r²SCAN gives ordered Hg$_{0.5}$Zn$_{0.5}$Se [P3m1] an E$_f$ of -0.51 eV atom⁻¹.

r²SCAN+rVV10 predicts that ordered CuIn$_{0.5}$Ga$_{0.5}$SeTe [C2] has an E$_f$ of -0.41 eV atom⁻¹.

r²SCAN+D3(BJ) gives Ta2MoVS8 [Pmm2] an E$_f$ of -1.19 eV atom⁻¹.

optB88-vdW gives LaThN2I [P21/m] (remark: doubtful: it includes the strain energy of another functional's geometry) an E$_f$ of -1.93 eV atom⁻¹.

PET-OMat-S (machine-learned potential) predicts that Co1 Ru5 Ta1 W1 [Immm] has an E$_f$ of -0.09 eV atom⁻¹.

GGA-PBEsol gives Au1 Ca1 P1 Sr1 [F$\bar{4}$3m] an E$_f$ of -0.89 eV atom⁻¹.

SevenNet-l3i5 (machine-learned potential) predicts that C3 Ge1 Si5 Sn3 [Cm] has an E$_f$ of 0.39 eV atom⁻¹.

r²SCAN predicts that Cs2Hg3Hf2S8 [P-1] has an E$_f$ of -1.12 eV atom⁻¹.

LAK predicts that Ga1 Hf3 Zn2 [P4/mmm] has an E$_f$ of -0.22 eV atom⁻¹.

PET-MAD-S 1.6 (machine-learned potential) gives Ge2 Ta1 V2 W1 [P4mm] an E$_f$ of -0.22 eV atom⁻¹.

GGA-PBEsol predicts that ordered BeCdSe$_{0.5}$Te$_{1.5}$ [Amm2] has an E$_f$ of -0.37 eV atom⁻¹.

r²SCAN gives Fe2 Ge1 In1 [Fm$\bar{3}$m] (remark: not the ground state; doubtful) an E$_f$ of 0.44 eV atom⁻¹.

PET-OMAD-S (machine-learned potential) predicts that Pt1 Y2 Zn1 [Amm2] has an E$_f$ of -0.80 eV atom⁻¹.

GGA-PBEsol gives Au2 Hg1 S4 Si1 [I$\bar{4}$2m] an E$_f$ of -0.21 eV atom⁻¹.

HSE predicts that Ge2 Mg1 Pd1 Sr1 [I$\bar{4}$m2] has an E$_f$ of -0.65 eV atom⁻¹.

HSE predicts that Ba2AuSb [P4/mmm] (remark: doubtful: it includes the strain energy of another functional's geometry) has an E$_f$ of -0.92 eV atom⁻¹.

GGA-PBEsol gives Ag4 Cu1 In1 [P3m1] an E$_f$ of 0.08 eV atom⁻¹.

DFT-LDA gives Ni3 P4 Sr2 [P$\bar{4}$m2] an E$_f$ of -0.86 eV atom⁻¹.

GGA-PBEsol gives Cu4 Sb1 Sn1 [R$\bar{3}$m] an E$_f$ of 0.14 eV atom⁻¹.

HSE predicts that AuAg [P-6m2] (remark: doubtful: it includes the strain energy of another functional's geometry) has an E$_f$ of -0.04 eV atom⁻¹. As measured, Ag0.5Au0.5 (alloy, Fm-3m) has a formation enthalpy of -0.95 kcal/mol, or -0.0412 eV/atom (solid solution).

RPA@r²SCAN gives Ga2 Nb1 Rh3 [P4/mmm] an E$_f$ of -0.69 eV atom⁻¹.

OFR2 predicts that Al1 Mg1 Pd1 Zr1 [F$\bar{4}$3m] has an E$_f$ of -0.48 eV atom⁻¹.

PET-OMat-S (machine-learned potential) gives ordered SrPdAuSi$_{1.5}$Ge$_{0.5}$ [C2] an E$_f$ of -0.61 eV atom⁻¹.

rev-vdW-DF2 predicts that YIrSi3 [I4mm] has an E$_f$ of -0.73 eV atom⁻¹.